Ag3Sn(001) [Pmmn]/WP2(021) [Cmc2_1]
functional: r²SCAN+rVV10
work of separation: 1.36 J/m²
shortest distance across: 2.43 Å
contact potential: -0.847 eV